Computed values

* gaseous Zr(NMe2)(OH)2, name: (dimethylamido)dihydroxozirconium: ωB97X-D3(BJ) zero-point energy 2.906 eV
* AlP (space group F4̄3m), V_P at the (111) ISF, charge state +1: PBEsol on rescaled r2SCAN geometries (VASP) (remark: not checked against measurements; uncertain by about 0.005 eV from the potential step across the fault) dopant segregation energy at the site closest to the fault plane, taken from the side of the polar fault with the lower dopant energy, negative values meaning segregation is favored 0.026 eV, dopant segregation energy at the most favorable site near the fault, taken from the side of the polar fault with the lower dopant energy, negative values meaning segregation is favored 0.018 eV